Computed values

According to r2SCAN+rVV10, a free-standing (110) film of 4 cation layers cut from α-PbO2-type (Pbcn) TiO2 (indexed on a 4.5 × 5.5 × 4.9 Å cell, bare) (remark: not checked against measurements) has a surface stress f along the 4.88 Å cell axis (f > 0 for tension) of -4.91 N/m, a tension-positive surface stress at right angles to the cell's 4.88 Å side of -2.25 N/m and an absolute shear surface stress along the 4.88 Å lattice vector of 0.00 N/m.